crystal & symmetry & theory & computed electronic band gap [eV] & experiment \\
\hline
zinc-blende CdS & F-43m & r²SCAN+rVV10 & 1.52 & band gap = 2.42 eV (sphalerite, 298 K) \\